First-principles data

Compound & Symmetry & Case & Method & Remark & Result \\
\hline
Ba3O9Pt2Zr & No. 194 & - & r2SCAN meta-GGA & - & Ba phonon band center 93 cm-1; Pt phonon band center 202 cm-1; Zr phonon band center 241 cm-1; O phonon band center 410 cm-1 \\
Hg3ZrS2Cl6 & P21/c & - & r2SCAN and r2SCAN+rVV10 & - & highest polar LO phonon frequency 357 cm-1 \\
Rb2Sr(SeO4)2 & R-3m & holes & r2SCAN+SOC & The holes are so heavy that they may hop rather than move in bands, which the calculation assumes & S (600 K, doping 1e+18 cm⁻³) 867 μV/K; S (600 K, doping 1e+19 cm⁻³) 669 μV/K; S (600 K, doping 1e+20 cm⁻³) 471 μV/K; S (600 K, doping 1e+21 cm⁻³) 274 μV/K \\
FeHfRuSn & No. 216 & - & r2SCAN meta-GGA & without LO-TO splitting & ω_max(Γ) 229 cm-1 \\
Ba4OSb2 & No. 107 & - & r2SCAN+rVV10 & - & vibrational Helmholtz energy A_vib at 50 K 18 meV/atom; vibrational Helmholtz energy A_vib at 100 K 10 meV/atom; vibrational Helmholtz energy A_vib at 200 K -21 meV/atom; vibrational Helmholtz energy A_vib at 298 K -64 meV/atom; vibrational Helmholtz energy A_vib at 600 K -239 meV/atom; vibrational Helmholtz energy A_vib at 1000 K -531 meV/atom \\
CdCu2GeS2Se2 & No. 5 & - & HSE06+SOC & - & intrinsic Seebeck coefficient at 600 K -618 μV/K; intrinsic Seebeck coefficient at 900 K -400 μV/K \\
HfVSi & P4/nmm & - & PBEsol+SOC & - & bulk resistivity at room temperature 18.0 micro-ohm cm \\
InSSc2 & No. 160 & - & r2SCAN meta-GGA & - & plasma energy ħω_p along a 3.9 eV; ħω_p,c 2.3 eV \\